Formula	Symmetry	Functional	Remark	Formation energy per atom [eV atom⁻¹]
HgPbSTe	P3m1, No. 156	PBE+D3(BJ)	doubtful: it includes the strain energy of another functional's geometry	-0.24
Ti₃Nb	Pm3̄m, No. 221	rev-vdW-DF2	-	0.08